DFT results

- trigonal NiFe2Mn in P3m1, (11-20) face, 7.3 Å thin film: PBEsol (remark: doubtful) surface energy 3.11 J m⁻²
- rhombohedral AuPd3Sb8 in R-3, (0001) face, 3.8 Å thin film: LDA (remark: doubtful: it includes the strain energy of another functional's geometry) surface energy 0.65 J m⁻²